Computed values

Q: What does DFT-HSE06 give for the point defect P_Al in Al4Sb3As (P-43m) (chemically ordered alloy)?
A: The shortest P–As bond length, q = +2 is 2.44 Å, the Δr(P) from the lattice site, q = +2 is 0.02 Å, the shortest P–Sb bond length, q = +1 is 2.59 Å, the Δr(P) from the lattice site, q = +1 is 0.07 Å, the shortest P–Sb bond length, q = 0 is 2.57 Å and the Δr(P) from the lattice site, q = 0 is 0.20 Å.